Simulation summary

crystal	symmetry	system	method	work function Φ [eV]
Sm5Tl3	I4/mcm, tetragonal	(110) slab, outermost layer Sm2Tl2, subsurface 2 Sm	r2SCAN	3.65
SrNi2Al9	P6/mmm	(20-21) surface, ending in NiAl over 2 Al	r2SCAN	4.09
Zr2Sb	I4/mmm	(110) surface, ending in half a plane of Zr over ZrSb	r2SCAN	3.68
Ni7PdSi8	P-1	(010) surface, ending in Ni over Si and Ni	r2SCAN	4.83
Sr3Ir4In4	I-43m	(110) surface, ending in half a plane of Sr over In	r2SCAN	2.67
La2RuRh3As4	P-4m2	(100) surface, ending in LaRuRhAs2 over LaRh2As2	r2SCAN	3.99
SrPdSb2	Cmcm, orthorhombic	(001) slab, outermost layer SrPdSb2, subsurface SrPdSb2	r2SCAN+rVV10	4.01
CsCl-type ScCo	-	(100) slab, outermost layer half a plane of Co, subsurface Sc	r2SCAN	3.94
TiW	Amm2, orthorhombic	(001) slab, outermost layer Ti3W, subsurface 3 W	r2SCAN	4.52
Cu3Sn	P63/mmc, hexagonal	(10-11) slab, outermost layer 2 Cu, subsurface CuSn	r2SCAN	4.42
LaPdAl4	Cmcm, orthorhombic	(010) slab, outermost layer Al, subsurface La	r2SCAN	3.83
spinel CuCr2Se4	-	(111) slab, outermost layer Cr, subsurface Cu	r2SCAN	3.88
ZrPtSn	F-43m	(100) surface, ending in ZrSn over Pt	r2SCAN	3.64
CaMn4Al8	I4/mmm, tetragonal	(100) slab, outermost layer Al, subsurface Al and 4 Mn	r2SCAN	4.42
LaIrGe3	I4mm, tetragonal	(101) slab, outermost layer Ge, subsurface Ge and Ir	r2SCAN	4.71
NbRh	P4/mmm, tetragonal	(100) slab, outermost layer half a plane of Rh, subsurface Nb	r2SCAN	4.12